First-principles data

Calculations on ZrSeH2 (space group #160) with AM05 yield a volume of 12.0 Å³ per atom.
With PET-OMAD-S (machine-learned potential), we obtain for CsNaSe (space group #187) a bulk modulus of 18 GPa.
Calculations on Ta6Zn2AlIn3 (space group I4mm) with PET-OMAD-S (machine-learned potential) (remark: without LO-TO splitting) yield a highest zone-center phonon of 268 cm⁻¹.
Calculations on Si3CGe2 (space group #119) (-3.6% strain along the [110] axis, no transverse cell relaxation) with PET-OMAD-S (machine-learned potential) yield a lowest optical phonon at the zone centre (negative if imaginary) of 86.77 cm⁻¹.
With r²SCAN, we obtain for ScAgO2 (space group #194) (under 16 GPa pressure) a lattice constant a of 3.082 Å, a lattice constant c of 12.21 Å, a density of 6.108 g/cm³, a mean distance to the nearest neighbour of 2.027 Å, a shortest distance from Ag to its first shell of neighbours of 2.015 Å and a longest distance from Ag to its first shell of neighbours of 2.015 Å.
Calculations on zinc-blende InP (space group F-43m) (+3.6% shear strain between [001] and [110]) with HSE yield a theoretical band gap of 1.23 eV. In experiments on unstrained InP (zincblende, F-43m), the band gap is 1.34 eV (300 K, direct).
With rev-vdW-DF2, we obtain for HfPt2Ni (space group #139) a volume of 15.2 Å³ per atom.
With LDA, we obtain for Au2GeSiS4 (space group Fmm2) an electron effective mass of 0.52 electron masses.